compound  method  remark  Γex per path for adatom exchange with a surface atom at 25 °C [s⁻¹]  Γex per path for adatom exchange with a surface atom at 100 °C [s⁻¹]  Γex per path for adatom exchange with a surface atom at 250 °C [s⁻¹]  Γex per path for adatom exchange with a surface atom at 400 °C [s⁻¹]
isolated Cu adatom on Cu(100) with 0.25 ML of Pd substituted into the surface layer  transition-state theory on PBEsol with r2SCAN+rVV10's prefactor  not checked against measurements; the added element's arrangement is assumed; the prefactor is assumed, and may be tenfold off  0.00026  0.46  2300  260000